{"compound": "rhombohedral Al8SrY3", "space_group": "R3m", "method": "DFT-r2SCAN", "mean ε2 over 800–2500 nm (interband only, no Drude term)": 35}
{"compound": "orthorhombic Au7Mg2Pd2", "space_group": "Immm", "method": "DFT-r2SCAN", "mean ε2 over 800–2500 nm (interband only, no Drude term)": 31}
{"compound": "tetragonal AgAuCuPd", "space_group": "P4mm", "method": "DFT-r2SCAN", "mean ε2 over 800–2500 nm (interband only, no Drude term)": 28}
{"compound": "orthorhombic RuSbY", "space_group": "Pnma", "method": "DFT-r2SCAN", "mean ε2 over 800–2500 nm (interband only, no Drude term)": 25}
{"compound": "tetragonal BaInMg2Sn", "space_group": "P4/nmm", "method": "DFT-r2SCAN", "mean ε2 over 800–2500 nm (interband only, no Drude term)": 14}
{"compound": "MoGaAl4", "space_group": "Cmc21", "method": "DFT-r2SCAN", "mean ε2 over 800–2500 nm (interband only, no Drude term)": 33}
{"compound": "orthorhombic CoCrTa", "space_group": "Imma", "method": "DFT-r2SCAN", "mean ε2 over 800–2500 nm (interband only, no Drude term)": 50}
{"compound": "tetragonal AlNiV2", "space_group": "P4/mmm", "method": "DFT-r2SCAN", "mean ε2 over 800–2500 nm (interband only, no Drude term)": 32}
{"compound": "ScTiB4", "space_group": "Immm", "method": "DFT-r2SCAN", "mean ε2 over 800–2500 nm (interband only, no Drude term)": 11}
{"compound": "hexagonal C2GaTi4Zn", "space_group": "P-6m2", "method": "DFT-r2SCAN", "mean ε2 over 800–2500 nm (interband only, no Drude term)": 28}
{"compound": "tetragonal CaMoNiP2", "space_group": "I-4m2", "method": "DFT-r2SCAN", "mean ε2 over 800–2500 nm (interband only, no Drude term)": 18}
{"compound": "tetragonal AsPt5Zr", "space_group": "P4/mmm", "method": "DFT-r2SCAN", "mean ε2 over 800–2500 nm (interband only, no Drude term)": 35}
{"compound": "rhombohedral manganese ditelluride", "space_group": "R-3m", "method": "r2SCAN+rVV10", "mean ε2 over 800–2500 nm (interband only, no Drude term)": 19}
{"compound": "rhombohedral In2Rh3Zr2", "space_group": "R-3m", "method": "DFT-r2SCAN", "mean ε2 over 800–2500 nm (interband only, no Drude term)": 29}
{"compound": "monoclinic HfSnTa2", "space_group": "P21/m", "method": "DFT-r2SCAN", "mean ε2 over 800–2500 nm (interband only, no Drude term)": 32}
{"compound": "Pd9Au2Sn", "space_group": "P4/mmm", "method": "DFT-r2SCAN", "mean ε2 over 800–2500 nm (interband only, no Drude term)": 56}